RbSrCl2Br (P4/mbm); MVS (remark: doubtful); mh* (harmonic average over directions) 2.315 m0
MgHg2Te3(010) surface (Imm2, No. 44), d_slab = 20.6 Å; PBEsol+D3(BJ) (remark: doubtful: it includes the strain energy of another functional's geometry); specific surface energy 0.42 J m-2
GeO2(100) surface (C2/m, No. 12), d_slab = 13.7 Å; SCAN+rVV10; electron affinity 5.90 eV
Pb3Sn2S3Se2(110) surface (I4mm, No. 107), d_slab = 8.9 Å; PET-MAD-S 1.6 (machine-learned potential); specific surface energy 0.27 J m-2
Li2Cu2TiS4 (I-42m), (001) surface, 11.2 Å film; r²SCAN+rVV10; electron affinity 1.92 eV
NaTaOCl4 (C2/m, No. 12), nanosheet, 2 monolayers; HSE06+D3 (remark: doubtful: the cells may differ in a second way, such as a distortion that only some of them made, so their differences needn't come from the stated change); ionization energy 8.95 eV
Nb2W2Mo3(100) surface (C2/m, No. 12), d_slab = 9.9 Å; r2SCAN; mean nearest-neighbour distance 2.685 Å; z_max − z_min of the slab's atomic positions 8.953 Å; closest atom–atom distance 2.638 Å
Cu3CoSe4 (P-43m, No. 215); PBEsol; E_f -0.12 eV per atom